At the r²SCAN level, interstitial O near the HfO2/GaN(0001) interface (4.4 Å into a-HfO2, interface 2 = N-face (000-1) GaN in contact with HfO2, 3 Hf + 1 O bonding in the 0 charge state, 4 Hf bonding in the -2 charge state) (remark: one site in one model; shallow levels aren't counted; includes a wider rearrangement of the stack) shows an equilibrium charge state with EF = E_VBM of GaN of 0.00 e and an equilibrium charge state with EF at the conduction band edge of GaN of -2 e. According to r²SCAN, interstitial H near the Si3N4/GaN(1-100) interface (5.8 Å into the GaN from interface 2, bonded to 1 Ga + 1 N at charge +1, bonded to 3 Ga at charge -1) (remark: one site in one model; shallow levels aren't counted) has an equilibrium charge state with EF = E_VBM of GaN of 1 e and an equilibrium charge state with EF at the conduction band edge of GaN of -1 e. According to HSE, a V_N–Cl complex near the SiO2/GaN(1-100) interface (in the GaN, 0.5 Å away from interface 1) (remark: one site in one model; shallow levels aren't counted; includes a wider rearrangement of the stack; its depth differs with its charge) has an equilibrium charge state with EF = E_VBM of GaN of 2 e and an equilibrium charge state with EF at the conduction band edge of GaN of 0.00 e. At the HISS level, interstitial H near the interface of Al2SiO5 on GaN(0001) (3.9 Å into the GaN from interface 1, the Ga face, (0001), of GaN against Al2SiO5, bonded to 1 N at charge +1, bonded to 3 Ga at charge -1) (remark: one site in one model; shallow levels aren't counted; its depth differs with its charge) shows an equilibrium charge state with EF = E_VBM of GaN of 1 e and an equilibrium charge state with EF at the conduction band edge of GaN of -1 e. According to HSE, a Ga vacancy near the interface of pseudomorphic Al0.5Ga0.5N on GaN(0001) (1.6 Å into the Al0.5Ga0.5N from interface 1, the Ga face, (0001), of GaN against Al0.5Ga0.5N, at a site bonded to 4 N) (remark: one site in one model; shallow levels aren't counted; the defect moves or rebonds away from this site) has an equilibrium charge state with EF = E_VBM of GaN of 3 e and an equilibrium charge state with EF at the conduction band edge of GaN of -3 e.